crystal & symmetry & case & functional & remark & result & measured \\
\hline
MnFe$_5$In$_4$ & P4/mmm & - & HISS & doubtful: the cell isn't fully relaxed & net magnetic moment μ 1.91 μB/atom & - \\
NbAu$_2$ & Fd$\bar{3}$m & - & DFT-PBEsol & - & formation energy per atom 0.29 eV atom⁻¹ & - \\
ordered Ba$_{0.5}$Ca$_{0.5}$Al$_2$O$_4$ & Pm & - & hybrid DFT (HSE06) & - & threshold energy for strong absorption (10 per micrometer) 6.926 eV; 589 nm reflectivity 7.256 %; n(589 nm) 1.737; k (589 nm) 0.000; n(193 nm) 2.020; k (193 nm) 0.048 & - \\
disodium selenate & Cmcm & - & AM05 & - & formation energy per atom -1.14 eV atom⁻¹ & Na2SeO4 (Fddd): formation enthalpy = -1069 kJ/mol (298 K) \\
Ti$_2$CrCN$_2$ & Fmm2 & under an applied pressure of 8 GPa & PBEsol+DMFT & - & maximum dynamically screened moment of a d shell in the paramagnetic state 2.269 Bohr magnetons; largest equal-time local magnetic moment of any d shell 2.709 Bohr magnetons & - \\
PbSn4S5 & R-3m & - & DFT-PBEsol & - & average volume per atom 24.1 A^3/atom & - \\
Ru$_3$As & Pm$\bar{3}$n & - & HISS & - & electronic DOS in a window of about ±0.2 eV centered on the Fermi energy 0.827 states/eV per atom & - \\
NbAu3 & Pmmn & - & hybrid DFT (HSE06) & - & electronic DOS in a window of about ±0.2 eV centered on the Fermi energy 0.235 states/eV per atom; polycrystalline shear modulus in the Voigt-Reuss-Hill approximation 66.74 GPa; VRH-averaged elastic modulus E 178.8 GPa; Poisson's ratio ν$_H$ in the Hill approximation 0.340; longitudinal acoustic velocity (polycrystalline average) 4.084 km s⁻¹; isotropic aggregate V$_S$ 2.013 km s⁻¹ & - \\
Cu$_2$FeAlO$_4$ & P$\bar{3}$m1 & - & DFT (r2SCAN) & doubtful: the run may have ended in a false, metastable or unconverged electronic or spin state & net magnetic moment μ 0.12 μB/atom & - \\
Sn6S5 & C2/m & - & PET-OMat-S (machine-learned potential) & - & polycrystalline shear modulus in the Voigt-Reuss-Hill approximation 11.50 GPa; VRH-averaged elastic modulus E 30.98 GPa; Poisson's ratio ν$_H$ in the Hill approximation 0.347; longitudinal acoustic velocity (polycrystalline average) 3.074 km s⁻¹; isotropic aggregate V$_S$ 1.487 km s⁻¹; θ$_D$ from elastic constants 169.4 K & - \\
C$_{10}$H$_{10}$Cl$_2$CdN$_6$O$_2$ & P$\bar{1}$ & under an applied pressure of 2 GPa & PET-OMat-S+D3(BJ) (machine-learned potential) & without LO-TO splitting & maximum zone-center phonon frequency (no LO-TO splitting) 3402 1/cm & - \\
TmZnSn & P6$_3$/mmc & - & DFT-PBEsol & - & electronic DOS in a window of about ±0.2 eV centered on the Fermi energy 2.916 states/eV per atom; DOS spin polarization near E$_F$ -89.93 %; maximum atom-resolved spin moment 1.269 Bohr magnetons & - \\
BeHgMgS$_3$ & Imm2 & - & DFT (r2SCAN) & - & orientationally averaged effective hole mass (harmonic average) 0.540 m_e; median energy of optical transitions 6.704 eV & - \\
L21 MnPd$_2$In & - & +2% biaxial strain parallel to (001) & DFT-PBEsol & - & net magnetic moment μ 1.04 μB/atom & - \\
Ta$_2$Mo$_3$ & I4/mmm & - & HSEsol & - & lowest ω$_{opt}$(Γ) (< 0 if imaginary) 87.30 1/cm & - \\
Pb2Mg2SSe3 & P4mm & - & PET-OMAD-S (machine-learned potential) & - & formation energy per atom -0.85 eV atom⁻¹ & - \\
Zr2NbFe2 & Immm & - & DFT (r2SCAN) & without LO-TO splitting & maximum zone-center phonon frequency (no LO-TO splitting) 232 1/cm & - \\
Ti$_7$Ni$_6$ & R$\bar{3}$m & -0.75% biaxial strain parallel to (0001) & PET-OMat-S (machine-learned potential) & - & E(ε) − E(0) 1.471 meV atom⁻¹; average in-plane stress (σ$_{xx}$ + σ$_{yy}$)/2 (tensile > 0) -2.324 GPa & - \\
MgHg$_2$S$_3$ & Cc & -1.2% uniaxial deformation along [010] & MACE-MPA-0 (machine-learned potential) & - & E(ε) − E(0) 0.559 meV atom⁻¹; applied uniaxial stress (σ > 0 for tension) -0.579 GPa & - \\
W3Ti2Si2C7 & R3m & - & BEEF-vdW & doubtful: the average over energy may be far from the value at the Fermi level itself, and can even change the other way & electronic DOS in a window of about ±0.4 eV centered on the Fermi energy 0.409 states/eV per atom & - \\
ordered MnSn$_{0.5}$Ge$_{0.5}$ & I4mm & - & DFT (LDA) & - & computed VBM–CBM gap 0.00 eV & - \\
Cr$_3$HfCN$_3$ & P4/mmm & - & hybrid DFT (HSE06) & - & computed VBM–CBM gap 0.00 eV & - \\
Cs2Te5 & C2/m & - & PET-MAD-S 1.6 (machine-learned potential) & without LO-TO splitting & maximum zone-center phonon frequency (no LO-TO splitting) 160 1/cm & - \\
V$_2$CrMo & P4/mmm & - & rev-vdW-DF2+SOC & - & electronic DOS in a window of about ±0.2 eV centered on the Fermi energy 0.831 states/eV per atom & - \\
ZnSb$_2$ & P$\bar{3}$m1 & - & DFT (r2SCAN) & - & density 6.933 g/cc; mean nearest-neighbour distance 2.851 Å; lattice parameter a 4.106 Å; c-axis lattice parameter 5.067 Å; ⟨d$_{NN}$⟩ (Zn site, 6-fold coordination) 2.851 Å & - \\
SrIn$_2$SnO$_6$ & R$\bar{3}$ & - & r²SCAN+rVV10 & - & conduction-band effective mass 0.33 m_e & - \\
Ba$_2$FeO$_5$ & I4mm & spiral magnetic structure, 120° turn angle & DFT (LDA) & doubtful: the average over energy may be far from the value at the Fermi level itself, and can even change the other way & electronic DOS in a window of about ±0.4 eV centered on the Fermi energy 0.437 states/eV per atom & - \\
HfNiSi3 & Cmmm & - & PET-OMat-S (machine-learned potential) & - & average volume per atom 14.9 A^3/atom & - \\
Ag2Al & Pmmn & -0.5% biaxial strain in the (001) plane & PET-OMat-S (machine-learned potential) & - & E(ε) − E(0) 0.290 meV atom⁻¹; average in-plane stress (σ$_{xx}$ + σ$_{yy}$)/2 (tensile > 0) -0.539 GPa & - \\
Mg2TiSiN4 & Pmc21 & - & TM & - & conduction-band effective mass 2.71 m_e & - \\
ordered AlP$_{0.5}$As$_{0.5}$ & R3m & - & DFT-PBEsol & doubtful: it relaxed to a cell whose proportions differ from the given one's by over 8% & isotropic aggregate V$_S$ 3.723 km s⁻¹; θ$_D$ from elastic constants 442.6 K & - \\
B-tantalum(V) oxide & - & - & DFT-PBEsol & - & orientationally averaged effective hole mass (harmonic average) 3.869 m_e & - \\